DFT results

Crystal, Case, Method, Effective coordination number around Y, Average length of bonds to Y [angstrom], Effective coordination number around Hf, Average length of bonds to Hf [angstrom], Effective coordination number around Zr, Average length of bonds to Zr [angstrom]
"Y,W co-doped antipolar orthorhombic Pbca Hf₀.₅Zr₀.₅O₂ with 12.5% Y and 6.25% W on the cation sites", "no applied stress, one SQS realization with cell contents Hf₁₃Zr₁₃Y₄W₂O₆₄", r2SCAN+rVV10, 6.8, 2.266, 6.7, 2.135, 6.7, 2.145